DFT results

B1 rubidium fluoride
functional: r²SCAN+D4
ε(0): 6.0
observed: static permittivity = 6.48 (290 K)